Simulation summary

## Bi2TeI (#166), -1.6% biaxial strain in the (0001) plane
SevenNet-l3i5+D3(BJ) (machine-learned potential) results
average volume per atom: 36.2 Å³ per atom

## Sr2Rh4NiP3 (#115), -1% biaxial strain in the (100) plane
GGA-PBEsol results
average volume per atom: 16.2 Å³ per atom

## Bi3As5Te6 (#6), +2% biaxial strain in the (001) plane
MACE-MPA-0+D3(BJ) (machine-learned potential) results
average volume per atom: 28.8 Å³ per atom

## sodium hexafluoroiridate(IV) (#162), -0.5% biaxial strain in the (0001) plane
HSE results
average volume per atom: 13.5 Å³ per atom

## As2WTe3 (#164)
r2SCAN+rVV10 results
average volume per atom: 24.7 Å³ per atom

## ScLuZr6 (#187)
r²SCAN results
average volume per atom: 24.1 Å³ per atom

## C2Si3 (#74), at 1.5 GPa
GGA-PBEsol results
average volume per atom: 12.0 Å³ per atom

## YSc2ZnN (#123)
HSE results
average volume per atom: 18.6 Å³ per atom